{"formula": "orthorhombic Ca₂Pt₈P", "sg": "Amm2, #38", "xc": "DFT-r2SCAN", "net magnetization [Bohr magnetons per atom]": 0.00}
{"formula": "tetragonal Mn₃Pt", "sg": "P4̄m2, #115", "xc": "DFT-r2SCAN", "net magnetization [Bohr magnetons per atom]": 0.00}
{"formula": "ZnMn3Te4", "sg": "P-43m", "xc": "r2SCAN+rVV10", "net magnetization [Bohr magnetons per atom]": 0.00}
{"formula": "monoclinic Cd₂InSb₅", "sg": "C2/m, #12", "xc": "r2SCAN+rVV10", "net magnetization [Bohr magnetons per atom]": 0.00}